KNiAu3C6N6 (P312), neutral H interstitial, 34-atom cell, from the pure elements
functional: r²SCAN
energy of formation: 1.40 eV

Y6GaSb2 (P-62m), (10-10) surface, 21.2 Å film
functional: r²SCAN
nearest-neighbor distance averaged over all atoms: 3.073 Å
vertical distance between the film's topmost and bottommost nuclei: 19.32 Å
minimum atomic pair distance r$_{min}$: 2.947 Å

ordered SnS$_{0.2}$Se$_{0.8}$ (C2/m, #12), (100) surface, thickness t = 6.0 Å
functional: HSE12
ionization potential: 5.24 eV

SrMgAu$_5$ (I$\bar{4}$m2, #119), (100) surface, thickness t = 10.7 Å
functional: r2SCAN+SOC
vacuum work function: 4.41 eV

Rb2OsCl4Br2 (I4/mmm), (101) surface, 11.6 Å film
functional: mTASK
electron affinity: 4.39 eV

dinickel boride (Pnma, #62)
functional: r²SCAN
ΔE$_f$: -0.26 eV atom⁻¹
measured: Ni2B (tetragonal, I4/mcm): formation enthalpy -63.8 kJ/mol, or -0.22 eV/atom (298 K)

CsTiSe$_2$ (C2/c, #15)
functional: PBEsol
remark: doubtful: the gap is so narrow that the bands may be inverted
electron band mass: 1.64 m_e

SrRh$_2$O$_6$ (P$\bar{3}$1m, #162)
functional: PBEsol
DOS near E$_F$ (about ±0.4 eV): 0.757 states/eV per atom
spin polarization near E$_F$: 1.00 %
maximum atom-resolved spin moment: 0.188 μ_B

Zr12PS19Te4, sheet
functional: HSE06
vacuum work function: 6.28 eV

La$_2$Cu$_3$Ge (Fmmm, #69), Ge$_{Cu}^{0}$ (site 2 of 2), 36-site supercell
functional: r²SCAN
DOS near E$_F$ (about ±0.4 eV): 0.594 states/eV per atom

MgIr$_2$Sn$_2$ (Pmmn, #59), V$_{Mg}^{0}$, 30-site supercell
functional: HSE06
DOS near E$_F$ (about ±0.4 eV): 0.338 states/eV per atom

In2Ga2Te3S3 (Cm)
functional: BEEF-vdW
absorption edge at α = 10 μm⁻¹: 1.666 eV
589 nm reflectivity: 33.84 %
real part of the complex refractive index at 589 nm: 3.529
imaginary part of the refractive index at 589 nm: 0.907
real part of the complex refractive index at 193 nm: 1.477

TiTaRuAl$_5$ (P4/mmm, #123)
functional: HSE06
DOS near E$_F$ (about ±0.4 eV): 0.491 states/eV per atom

NiCo2Ge2 (P-6m2)
functional: r²SCAN
remark: not the ground state
unit-cell parameter a: 3.913 Å
unit cell dimension c: 4.835 Å

Ta12MoW5 (Cm), middle pair
functional: r2SCAN+SOC
DOS near E$_F$ (about ±0.4 eV): 0.937 states/eV per atom

EuAgP (P6$_3$/mmc, #194), N$_{i}^{0}$, pure-element reservoirs, 24-atom supercell
functional: PBEsol
energy of formation: 0.00 eV

LaPdAgAl$_2$ (Cmme, #67), Zn$_{Al}$ (5-fold site), substituted fraction x = 1/12
functional: r²SCAN
unit-cell parameter a: 6.276 Å
b: 6.290 Å
unit cell dimension c: 10.42 Å
avg. dopant–NN distance (5 neighbors): 2.571 Å
ΔV/V (per-atom volumes): -0.179 %

CmO$_2$ (Fm$\bar{3}$m, #225), (110) surface, thickness t = 9.5 Å
functional: PBEsol+SOC
surface energy per unit area: 1.19 J/m^2

Hf$_3$SnSe$_6$Te$_2$ (Cm, #8)
functional: HSE06+D3(BJ)
calculated band gap: 0.00 eV

Nb2GaC MAX phase (P63/mmc)
functional: r2SCAN+rVV10
DOS near E$_F$ (about ±0.4 eV): 0.376 states/eV per atom

Ni2B2ClF9 (P1), far pair
functional: vdW-DF-cx
remark: not the ground state
total spin moment per cell: 8 μ_B
maximum atom-resolved spin moment: 1.726 μ_B

Ge$_2$SbTe$_4$ (C2/m, #12)
functional: PET-OMat-S (machine-learned potential)
VRH shear modulus G: 11.35 GPa
VRH-averaged elastic modulus E: 30.01 GPa
isotropic Poisson ratio (VRH): 0.323
isotropic aggregate V$_P$: 2.723 km s⁻¹
polycrystalline shear wave velocity: 1.394 km s⁻¹
elastic Debye temperature θ$_D$: 147.1 K

RhTaO$_4$ (P2/c, #13), Mn$_{Rh}$, substituted fraction x = 1/4
functional: r2SCAN+rVV10
substitution energy: -3.00 eV

CuAsF$_5$ (C2/c, #15)
functional: rVV10
remark: not the ground state; doubtful
electron band mass: 4.26 m_e